DFT results

In7GeIrO8 [F-43m, no. 216] by r2SCAN -> rms displacement along one axis at 0 K (In) 0.036 Å, rms displacement along one axis at 0 K (Ge) 0.035 Å, rms displacement along one axis at 0 K (Ir) 0.026 Å, rms displacement along one axis at 0 K (O) 0.056 Å
ZrSe2S [P21/m, no. 11] by r2SCAN+rVV10 -> rms displacement along one axis at 298 K (Zr) 0.081 Å, rms displacement along one axis at 298 K (Se) 0.095 Å, rms displacement along one axis at 298 K (S) 0.105 Å
BiInNi2Zr2 [I-42d, no. 122], free carriers (electrons) by r2SCAN+SOC (remark: The undoped crystal's own electrons and holes change the coefficient by 10 μV/K or more up to 10¹⁹ per cm³ at 600 K and up to 10²⁰ at 900 K, and the second set's often at heavier doping and lower temperature too. Those values hang on the gap, and on giving electrons and holes the same relaxation time. HSE06 gives these bands a gap of 0.50 eV) -> Seebeck coefficient at 900 K (doping 1e+18 per cm³) -170 μV/K, Seebeck coefficient at 900 K (doping 1e+19 per cm³) -242 μV/K, Seebeck coefficient at 900 K (doping 1e+20 per cm³) -297 μV/K, Seebeck coefficient at 900 K (doping 1e+21 per cm³) -131 μV/K
iridium trifluoride (IrF3) [R-3c, no. 167] by r2SCAN -> mean phonon frequency (Ir) 184 cm-1, mean phonon frequency (F) 369 cm-1